First-principles data

We ran r²SCAN, with independent particles on LaCoNi4 (Cmmm) and found that its k_film(193 nm) is 2.02, its optical constant n of the film at a wavelength of 193 nm is 1.03 and its thickness for OD 3 at 193 nm is 56 nm.
We ran r2SCAN on TiIrSi(112) surface (Pnma) and found that its WF is 4.61 eV.
When AgZnInSe3 (Cm) is calculated with HSE06, the formation energy per atom is -0.64 eV/atom.
When inverse perovskite Ca3TlN is calculated with r2SCAN, the calculated density is 4.75 g/cc, the formation energy with respect to competing phases is 26 meV atom⁻¹, the E_coh is 3.39 eV/atom and the N(EF) is 0.55 per eV per atom.
When ZnSeO3·H2O (P21/c) is calculated with r2SCAN, the modulus of rigidity is 17 GPa and the E is 41 GPa.
We ran PBEsol on the (101) surface of MnP-type PdGe (Pnma) and found that its WF is 4.80 eV.
When Ga2Al2GeO8 (C2/m) (temperature: 300, grain: 20, mass of: Ga, mass: 27.0) is calculated with Boltzmann equation in r²SCAN, with Ga's mass set to 27, the average lattice thermal conductivity at room temperature (BTE, r2SCAN) with the atomic mass of one element changed is 23.95 W/m-K, the lattice thermal conductivity along the most conductive direction at room temperature (BTE, r2SCAN, atomic mass of one element changed) is 35.62 W/m-K, the lowest directional κL at room temperature (r2SCAN, phonon BTE, mass of one element altered) is 14.85 W/m-K, the ratio of κph along the most conductive direction to that along the least conductive at room temperature with one element assigned a different mass (Boltzmann transport, r²SCAN meta-GGA) is 2.40, the mean phonon thermal conductivity of the isotopically pure crystal at room temperature from the Boltzmann transport equation in r2SCAN, with the mass of one element altered is 24.33 W/m-K and the average phonon linewidth-to-frequency ratio at room temperature from the r2SCAN Boltzmann transport equation with the mass of one element modified is 0.91 %.
When ScCuGa5 (P4/mmm) is calculated with r2SCAN, the modulus of rigidity is 31 GPa and the E is 82 GPa.
When Aurivillius-phase SBTi (Cmc21) is calculated with Meep, on r²SCAN with the gap of HSE06, the efficiency of one zone of a flat lens at a wavelength of 532 nm is 51.5 %.
When natisite-type Na2TiGeO5 is calculated with r²SCAN's bands fitted to HSE06's (with spin-orbit coupling), the input bandgap (HSE06+SOC) is 5.33 eV.
We ran HSE06 on Sc2Ti2O7 (C2/m) and found that its calculated Eg is 5.51 eV.
We ran HSEsol on CuHgMn2O6 (P-1) and found that its calculated lowest direct bandgap is 2.62 eV, its calculated energy gap including spin-orbit interaction is 2.62 eV, its calculated density is 7.52 g/cc and its formation energy with respect to competing phases is 34 meV atom⁻¹.
When NaBC4N4 (sodium tetracyanidoborate) (Fd-3m) is calculated with r2SCAN, the static εr is 2.7.
When GeSiTe3 (P-31m) is calculated with r²SCAN+rVV10, the formation energy per atom is -0.06 eV/atom.
We ran HSE06 on double perovskite Sr2YOsO6 and found that its calculated lowest direct bandgap is 2.41 eV and its calculated energy gap including spin-orbit interaction is 2.08 eV.
When high-temperature cubic perchlorate of potash is calculated with r²SCAN+rVV10, the calculated density is 2.30 g/cc, the formation energy with respect to competing phases is 75 meV atom⁻¹ and the E_coh is 3.00 eV/atom. Experiment gives it a density of 2.177 g/cm³ (cubic, 613 K, X-ray density, X-ray powder diffraction).